1. single absorbed water molecule in amorphous Ga2O3 (as H2O or 2 OH), charge 0, as two hydroxyls, with O bonded to Ga at 1.90 Å, Ga at 1.97 Å, and O bonded to Ga at 1.91 Å, Ga at 2.02 Å: r²SCAN (remark: a learned potential made the glass) highest harmonic wavenumber of the defect's atoms, with the host held 3647 cm-1, mean Bader charge of that O -1.27 e
2. P21/c monoclinic phase of ZrO2 with Mg dopants on 3.12% of cation sites and Mo co-dopants on 3.12%, unstressed, disorder represented by a single Zr30MgMoO64 quasirandom cell: r²SCAN+rVV10 (remark: not checked against measurements) shortest edge of the pseudocubic cell 5.117 Å, middle edge of the pseudocubic cell 5.218 Å, longest edge of the pseudocubic cell 5.282 Å
3. wurtzite AlN, Cl interstitial, in the q = +1 charge state: HSE06 on-site force constant of Cl (softest direction) 4.5 eV/Å², on-site force constant of Cl (intermediate direction) 20.2 eV/Å², on-site force constant of Cl (stiffest direction) 41.4 eV/Å²
4. N dangling bond (backed by three Ga) near the interface of Al2O3 on GaN(0001), 1.0 Å into the GaN from interface 2, the N face, (000-1), of GaN against Al2O3, total charge 0, reaction: N• + H2 → N-H + H: HISS (remark: one path at one site in one model; not checked against measurements) reverse barrier 0.52 eV